{"formula": "Ni4Ag", "sg": "R-3m", "case": "on the lattice of Pd4Ag", "xc": "PBEsol+DMFT", "maximum long-time d-shell magnetic moment in the paramagnetic phase [Bohr magnetons]": 0.636, "largest instantaneous d-shell magnetic moment [Bohr magnetons]": 1.053, "quasiparticle mass enhancement factor m*/mb": 4.099}